DFT results

compound  symmetry  system  theory  result
TaWGeSi3  Amm2  (010) surface, 9.2 Å film  PBE  work function Φ 4.43 eV
PbSb4Te7  P-3m1  -  rVV10  theoretical HOMO-LUMO gap 0.077 eV